Calculated properties

According to LAK on r²SCAN geometries, heavily doped InSb (F-43m) with 3.12% substitution of In by Be ([Be] = 4.5×10²⁰ cm⁻³) (neutral dopant repeated periodically, cell clamped at the dopant-free r2SCAN+rVV10 lattice, SO coupling ignored) (remark: not checked against measurements) has a Fermi level below the valence band edge (undoped host with as many holes in jellium) of 0.198 eV.
At the hybrid DFT (HSE06) level, a Ga vacancy near the interface of Al2O3 on Ga-terminated GaAs(001) (3.2 Å into the GaAs from interface 1, the upper cation-terminated (001) face of GaAs against Al2O3, at a site bonded to 4 As) (remark: one site in one model; the defect moves or rebonds away from this site) shows a net spin moment (charge state +3) of 0.00 μB and a shortest distance across the vacancy, As-As (charge state +3) of 2.51 Å.
At the harmonic transition-state theory on optB88-vdW//rev-vdW-DF2 level, MoO2Cl2* → MoOCl2* + O* on Mo(110) already carrying 3.6 × 10¹⁴ C2H5/cm² (1.12 nm² of surface per periodic cell) (remark: the same calculation in rev-vdW-DF2 missed its lab check on clean surfaces' barriers; the layer rearranges into a higher form than its reference, and a lower one may exist; it may split as it lands; may be too fast, as any rise to the separated fragments isn't counted) shows a log10 of the forward rate constant in s⁻¹ (200 °C) of 11.6, a log10 of the forward rate constant in s⁻¹ (300 °C) of 11.7 and a log10 of the forward rate constant in s⁻¹ (400 °C) of 11.9.
According to r²SCAN+rVV10, a neutral Be atom on In's site in 2×2 In adatom structure of clean InN(0001) (cell cross-section 1.30 nm² parallel to the surface) (remark: includes a rearrangement of the surface; the polar slab has an unscreened field; the reference's carrier lies at the surface, so it depends on that one's depth) has a mean length of the Be atom's bonds to the host (in an adatom's place) of 2.16 Å.
At the ωB97X-D3(BJ) level, RuH2(PF3)3 + SiH4 → RuH3(SiH3)(PF3)3 (gas phase, oxidative addition) shows a Hirshfeld charge on the Ru in the first reactant of 0.06 e, a Si-H distance (reacting bond in the second reactant) of 1.48 Å, a Si-H Mayer bond order (reacting bond in the second reactant) of 0.96 and a Hirshfeld charge on the Si in the second reactant of 0.29 e.
According to PBEsol on HSE06 geometries, a H–C defect pair (H_i–C_N) in c-BN (charge -1, spin 1/2, about Cs symmetry, nucleus: N with 1 H at 1.04 Å and 3 B at 1.53 Å, 2.38 Å from the atom with the most spin) (remark: this charge is never the stable one; the sign means little, as η is near 1) has a quadrupole coupling eQVzz/h of ¹⁴N of 0.40 MHz.
At the LDA on r²SCAN+rVV10 geometries level, a freestanding ZnO thin film with (110) surfaces and 10 cation layers derived from the Fm-3m rocksalt structure (2×2 supercell, 3 HF adsorbed on each surface per 51 Å² cell) (remark: not checked against measurements; sensitive to the arrangement of H) shows a magnitude of the difference between its faces' vacuum levels of 0.00 eV.
At the rev-vdW-DF2 level, a bilayer of boron phosphide on WSSe (S-W-Se from the bottom) sliding from AbA Ba to AbA Cb stacking (sites labeled bottom to top, uppercase for anions and lowercase for cations, strained to the same lattice parameter) (remark: not checked against measurements) shows a lattice constant of 3.221 Å, a change in the electrostatic potential step (vacuum above minus below) of 87.1 mV and a switchable 2D polarization (half the magnitude of the change in the vertical dipole per area) of 0.386 pC/m.
According to rev-vdW-DF2, the band of the antisymmetric N-H stretch of NH2 bonded to Si (the lower in wavenumber of 2 such; one mode per cell) at the reacting site before the step N-H* + Hf(NMe2)4 → N-Hf(NMe2)3* + HNMe2 on amorphous Si3N4 slab bearing 4.3 NH2 and 4.3 NH per square nanometer of surface (cell covering 1.2 square nanometres) (remark: not checked against measurements; one small patch, and a learned potential made the glass) has an infrared intensity (per cell, field normal to the surface) of 2.5 km/mol.
At the optB88-vdW//rev-vdW-DF2 level, the reaction Ir(EtCp)(cod)* → Ir(cod)* + (EtCp)* on Ir(211) precovered with 7.7 NH per nm² (1.82 nm² cell, cod: 1,5-cyclooctadiene) (remark: the same calculation in rev-vdW-DF2 missed its lab check on clean surfaces' barriers; an adsorbed state may be short-lived; the saddle has no imaginary mode on a rigid slab; DFT didn't follow the whole path) shows an activation barrier from the adsorbed reactant of 1.13 eV.
At the r²SCAN with HSE06 band edges level, Se on N's site in InAl7N8 (Cm) (an ordered alloy, on the 2a site with 4 Al neighbours at a mean 1.94 Å, with chemical potentials relative to the elements of -1.36 eV for Se and -0.2 eV for N) (remark: not converged with the cell's size; not checked against measurements) shows a formation energy with Fermi level at valence band top (charge +1) of 0.95 eV, a formation energy with Fermi level at valence band top (charge -1) of 10.67 eV and a formation energy with Fermi level in mid gap of 3.22 eV.
According to harmonic transition-state theory on rev-vdW-DF2, dissociation of adsorbed CH3CH(CH2)NC(CH3)NC(CH3)CH3 into CH3C(CH3)NC(CH3)NCH(CH2)CH2* and H* on Al-terminated NiAl(100) (remark: this method missed its lab check on barriers) has a log10 of the forward rate constant in s⁻¹ (200 °C) of 2.2, a log10 of the forward rate constant in s⁻¹ (300 °C) of 4.0, a log10 of the forward rate constant in s⁻¹ (400 °C) of 5.3 and a log10 of the backward rate constant in s⁻¹ (300 °C, per site at unit coverages) of -1.8.
At the r²SCAN on HSE06 geometries level, Hg on Ge's site in rutile GeO2 (P42/mnm) (charge -1, spin 1/2, about D2h symmetry, nucleus: O with 2 Ge at 1.83 to 1.85 Å and 1 Hg at 2.09 Å, 2.09 Å from the atom with the most spin, mean of 4 alike) shows a quadrupole coupling eQVzz/h of ¹⁷O of 8.45 MHz and a net spin on the atom (in its Voronoi cell) of 0.159 electrons.
According to rev-vdW-DF2, the reaction Cu(P(CH3)3)(Cp)* → Cu(P(CH3)3)* + (Cp)* on Al-terminated θ-CuAl2(001) precovered with 2.7 CH3CH(CH2)CH3 per nm² (1.83 nm² of surface per periodic cell) (remark: this method missed its lab check on clean surfaces' barriers; the saddle has no imaginary mode on a rigid slab; the surface itself rearranges; the layer rearranges into a higher form than its reference, and a lower one may exist; the search may have missed a lower arrangement of the layer) has an energy of the transition state relative to the gas-phase reactant of -1.67 eV and an energy of the transition state less that on the clean surface, both relative to the gas of 0.06 eV.
At the rev-vdW-DF2 level, a parallel bilayer of CdI2-type ZnBr2 on ZrS2 in AbC BcA stacking (sites lettered from the bottom, anions in capitals, strained to a common lattice) (remark: not checked against measurements; sensitive to the choice of valence shells) shows an energy relative to AbC AbC stacking of 12.34 meV per unit cell and an interlayer spacing between the facing atomic planes of 3.165 Å.
At the binary-encounter-Bethe (BEB) theory on G0W0 levels//ωB97X-D3(BJ) level, gaseous InMe2(AsH3) (name: (arsine)dimethylindium) (remark: not checked against measurements) shows a total electron-impact ionization cross section at 50 eV of 17.1 Å², a total electron-impact ionization cross section at 70 eV of 17.5 Å², a total electron-impact ionization cross section at 100 eV of 16.6 Å², a total electron-impact ionization cross section at 200 eV of 12.8 Å², a total electron-impact ionization cross section at 500 eV of 7.46 Å² and a total electron-impact ionization cross section at 1000 eV of 4.53 Å².
At the DFT (r2SCAN) level, a Mg–Cl defect pair (Mg_Ga–Cl_O) in beta-Ga2O3 (C2/m, No. 12) (charge 0, Ga position with CN 6 and d(Ga–O) = 1.94–2.07 Å, plus O position with CN 3 and d(O–Ga) = 1.84–1.94 Å) shows a Bader charge of O (mean over 2 atoms 3.2 Å from the defect's centre, the lower in value of 2 sorts there) of -1.33 e, a Bader charge of O (one atom 3.2 Å from the defect's centre, the higher in value of 2 sorts there) of -1.30 e, a Bader charge of Ga (mean over 2 atoms 3.8 Å from the defect's centre) of 2.00 e and a Bader charge of O (mean over 3 atoms 3.9 Å from the defect's centre) of -1.29 e.
At the r²SCAN+rVV10 level, the etch step CH2F2(g) → CH2 (on 1 Si) + 2 F (each on 1 Si) (CH2F2 breaking its C-F bond) on bare 4H-SiC (11-20) slab (simulation cell with a 1.07 nm² cross-section parallel to the surface) (remark: not checked against measurements; a lower path may exist; a spin crossing wasn't calculated; its electronic state is in doubt) shows an activation barrier (from the adsorbed state) of 0.44 eV, a transition-state energy (relative to the separated reactants) of -0.18 eV, a reverse barrier of 3.61 eV and an overall barrier (largest rise from any state to a later one) of 0.44 eV.
According to rev-vdW-DF2, SiH3 adsorbed on Si-terminated NiSi2(111) precovered with 13.0 Ni per nm² (1.15 nm² cell) has a net Bader charge on the adsorbate of 0.13 e, a work function change on adsorption of -0.12 eV and a highest harmonic wavenumber of the adsorbate of 2157 cm-1.
According to r²SCAN on r²SCAN+rVV10 geometries, a C atom (in C14H17Ru; bonded to 2 H and 2 C; one of 2 alike) of reacted Ru(EtCp)2 (split into C14H17Ru (on Ta) and H (on Ta)) on pristine Ta(110) (coverage 0.81 × 10¹⁴ cm⁻²) (remark: other products may be lower) has a Bader charge of C (ground state) of 0.05 e and a range of the initial-state C 1s shifts over the like atoms (highest less lowest) of 0.12 eV.
At the DFT (r2SCAN) level, an O atom (bonded to 3 Ga; 2.34 Å from the defect) at interstitial H (charge -1; as H on metal; nearest metals Ga at 1.6 Å, Ga at 2.1 Å, In at 2.9 Å, Ga at 3.0 Å and Ga at 3.0 Å) in amorphous In-Ga oxide (In:Ga = 1:5) (remark: not checked against measurements; a learned potential made the glass; usually not the lowest form at this charge; without the cell's charged background, about 0.2 eV higher per unit of positive charge; with the core hole its sign may differ) shows an initial-state O 1s binding-energy shift (relative to its element's mean in the defect-free film) of -0.38 eV and an initial-state O 1s binding-energy shift (relative to the same atom without the defect) of -0.14 eV.
At the DFT (PBEsol) level, the band of the torsion of OH bonded to Si (one mode per cell) at the reacting site after the step O-H* + O-Hf(OH)3* → (O)2Hf(OH)2* + H2O (earlier: HfCl4 binds at O-H and loses Cl as HCl, then H2O replaces the grafted group's Cl with OH, releasing HCl (three times)) on OH-terminated amorphous SiO2 (4.1 OH nm⁻²) (cell covering 1.5 square nanometres) (remark: not checked against measurements; one small patch, and a learned potential made the glass; the product may have lower forms) shows an infrared intensity (per cell, field normal to the surface) of 20 km/mol.
According to ωB97M-V/SMD//B3LYP-D4 with no outer waters, [Hg(C3H4N2)2(H2O)2]2+ in water (distorted seesaw, singlet, ligand bound by 2 ring N, protonated at ring N ×2; ligand, in any protonation state: pyrazole) has a HOMO energy of -10.248 eV, a LUMO energy (may be a diffuse state) of 0.347 eV, a continuum solvation energy of -749.5 kJ/mol and a dipole moment (about the center of mass) of 6.09 D.
According to r²SCAN on r²SCAN+rVV10 geometries, the reaction Si-N + HBr → Si-Br + H-N of one molecule with one Si-N bond in amorphous SiOCN with 11% H (modelled as Si40O40N18C10H14) (at one 1.78 Å bond picked as typical, with the attacked Si bonded to 1 O, 2 N and 1 C, and the leaving N to 3 Si at angles of 109° and 126° to the bond) (remark: the same calculation in r2SCAN+rVV10 missed its lab check on reaction energies; the glass is a bond-switching model; the attacked bond doesn't fully break) has a reaction energy (from the free gas and the empty glass, negative if favourable) of 1.04 eV.